SnGe3S2Se6, sheet
functional: r2SCAN
remark: doubtful: it includes the strain energy of another functional's geometry
E_mix (reference: Sn₂SSe₃ and Ge₂SSe₃ sheets of the same type): 12.70 meV/atom